Computed values

crystal, symmetry, system, functional, remark, result
Ag2CuO4, P21/c, -, "Meep, on r2SCAN+U with the gap of HSE06", -, wire-grid polarizer extinction ratio at 365 nm 34.4 dB; wire-grid transmittance T at λ = 365 nm 64 %
Ru3Pt3Ga10, P-4n2, -, "Meep, on r2SCAN", -, wire-grid polarizer extinction ratio at 365 nm 42.1 dB; wire-grid transmittance T at λ = 365 nm 62 %
SrMgZnSb2, No. 156, -, "Meep, on r2SCAN with the gap of HSE06", -, wire-grid polarizer extinction ratio at 365 nm 55.8 dB; wire-grid transmittance T at λ = 365 nm 57 %
Fe2RuTe3Se3, No. 31, -, "Meep, on r2SCAN+rVV10 with the gap of HSE06", a lower bound, wire-grid polarizer extinction ratio at 365 nm 67.6 dB
InI, No. 225, -, "Meep, on r2SCAN with the gap of HSE06", -, wire-grid polarizer extinction ratio at 365 nm 21.7 dB; wire-grid transmittance T at λ = 365 nm 69 %
Y3Zn2Al2Si4, No. 194, -, "Meep, on r2SCAN", -, wire-grid polarizer extinction ratio at 365 nm 34.8 dB; wire-grid transmittance T at λ = 365 nm 64 %
half-Heusler HfCoBi, -, -, "Meep, on r2SCAN+rVV10 with the gap of HSE06", -, wire-grid polarizer extinction ratio at 365 nm 52.2 dB; wire-grid transmittance T at λ = 365 nm 56 %
LiInGe3, No. 82, -, "Meep, on r2SCAN", -, wire-grid polarizer extinction ratio at 365 nm 46.0 dB; wire-grid transmittance T at λ = 365 nm 61 %
ScMgRhSn, No. 216, "gap: HSE06, wavelength: 365, period: 100, width: 35, height: 150", "Meep, on r2SCAN with the gap of HSE06", -, wire-grid polarizer extinction ratio at 365 nm 54.0 dB; wire-grid transmittance T at λ = 365 nm 45 %
NbGaSi, No. 43, -, "Meep, on r2SCAN+D4", -, wire-grid polarizer extinction ratio at 365 nm 34.5 dB; wire-grid transmittance T at λ = 365 nm 63 %
YTaIr2Sb2, I-42d, "gap: HSE06, wavelength: 365, period: 100, width: 30, height: 150", an index that was given by hand, "a lower bound, with an index that was given by hand", wire-grid polarizer extinction ratio at 365 nm 67.6 dB
MoRuGa2Si2, No. 22, -, "Meep, on r2SCAN with the gap of HSE06", -, wire-grid polarizer extinction ratio at 365 nm 34.5 dB; wire-grid transmittance T at λ = 365 nm 63 %
TaW2GeSi5, I4mm, "gap: HSE06, wavelength: 365, period: 100, width: 27, height: 150", "Meep, on r2SCAN", -, wire-grid polarizer extinction ratio at 365 nm 57.3 dB; wire-grid transmittance T at λ = 365 nm 65 %
Cr3Mn2Cu2Al3Si8, No. 123, "gap: HSE06, wavelength: 365, period: 100, width: 30, height: 150", an index that was given by hand, with an index that was given by hand, wire-grid polarizer extinction ratio at 365 nm 65.6 dB; wire-grid transmittance T at λ = 365 nm 58 %; film RI at 365 nm 4.04; film k at 365 nm 2.41
Ni5O8, C2/m, -, "Meep, on r2SCAN+U with the gap of HSE06", -, wire-grid polarizer extinction ratio at 365 nm 31.2 dB; wire-grid transmittance T at λ = 365 nm 64 %
Ru3OsGa4Al4, No. 99, "gap: HSE06, wavelength: 365, period: 100, width: 30, height: 170", "Meep, on r2SCAN", a lower bound, wire-grid polarizer extinction ratio at 365 nm 67.3 dB
SrRhAl4Si2, No. 123, -, "Meep, on r2SCAN", -, wire-grid polarizer extinction ratio at 365 nm 35.3 dB; wire-grid transmittance T at λ = 365 nm 66 %
HgGe6SiSb2, No. 119, -, "Meep, on r2SCAN", -, wire-grid polarizer extinction ratio at 365 nm 52.1 dB; wire-grid transmittance T at λ = 365 nm 59 %
W2B, No. 140, "gap: HSE06, wavelength: 365, period: 100, width: 30, height: 150", an index that was given by hand, with an index that was given by hand, wire-grid polarizer extinction ratio at 365 nm 58.9 dB; wire-grid transmittance T at λ = 365 nm 59 %; film RI at 365 nm 3.93; film k at 365 nm 2.54
Ru2Os4Ir, No. 194, "gap: HSE06, wavelength: 365, period: 100, width: 30, height: 75", "Meep, on r2SCAN", -, wire-grid polarizer extinction ratio at 365 nm 21.3 dB; wire-grid transmittance T at λ = 365 nm 83 %
V3MoN4, P-6m2, -, "Meep, on r2SCAN", -, wire-grid polarizer extinction ratio at 365 nm 43.4 dB; wire-grid transmittance T at λ = 365 nm 62 %
TaVN2, No. 187, "gap: HSE06, wavelength: 365, period: 100, width: 30, height: 150", an index that was given by hand, with an index that was given by hand, wire-grid polarizer extinction ratio at 365 nm 38.3 dB; wire-grid transmittance T at λ = 365 nm 63 %; film RI at 365 nm 3.27; film k at 365 nm 2.52
Ta3WO, No. 123, -, "Meep, on r2SCAN", -, wire-grid polarizer extinction ratio at 365 nm 34.1 dB; wire-grid transmittance T at λ = 365 nm 66 %
TaWCuAl5, No. 25, -, "Meep, on r2SCAN", -, wire-grid polarizer extinction ratio at 365 nm 48.3 dB; wire-grid transmittance T at λ = 365 nm 60 %
ScIr3B, No. 127, -, "Meep, on r2SCAN", -, wire-grid polarizer extinction ratio at 365 nm 34.6 dB; wire-grid transmittance T at λ = 365 nm 65 %
AgCuO2, C2/m, -, "Meep, on r2SCAN+U", -, wire-grid polarizer extinction ratio at 365 nm 11.4 dB; wire-grid transmittance T at λ = 365 nm 57 %
Ni9O10, No. 2, -, "Meep, on r2SCAN+U with the gap of HSE06", -, wire-grid polarizer extinction ratio at 365 nm 6.1 dB; wire-grid transmittance T at λ = 365 nm 82 %
DySb2AsSe6, P21/m, -, "Meep, on r2SCAN with the gap of HSE06", -, wire-grid polarizer extinction ratio at 365 nm 52.4 dB; wire-grid transmittance T at λ = 365 nm 60 %
FeRh15O24, No. 146, "gap: HSE06, wavelength: 365, period: 100, width: 30, height: 150", "Meep, on r2SCAN+U with the gap of HSE06", -, wire-grid polarizer extinction ratio at 365 nm 38.2 dB; wire-grid transmittance T at λ = 365 nm 58 %
ordered Sn0.125Ge0.75Si0.125, No. 121, -, "Meep, on r2SCAN with the gap of HSE06", -, wire-grid polarizer extinction ratio at 365 nm 48.2 dB; wire-grid transmittance T at λ = 365 nm 56 %
Ta2W3Ge2Si8, No. 139, -, "Meep, on r2SCAN+rVV10", -, wire-grid polarizer extinction ratio at 365 nm 58.5 dB; wire-grid transmittance T at λ = 365 nm 58 %
Bi2O2Se, No. 139, -, "Meep, on r2SCAN with the gap of HSE06", -, wire-grid polarizer extinction ratio at 365 nm 27.9 dB; wire-grid transmittance T at λ = 365 nm 62 %